DFT results

Within transition-state theory on ωB97M-V//r2SCAN+rVV10, Mo(CO)6 adsorbed on amorphous SiO₂ with Si-bound CH₃ groups at an areal density of 4.1 nm⁻² (cell footprint 1.45 nm², gas pressure set to 10 Pa) (remark: not checked against measurements; one patch of a glass that a learned potential made; the slab may have a lower form) is found to have a log10 of the equilibrium fractional coverage by the intact molecule, ignoring reactions (250 °C) of -8.0.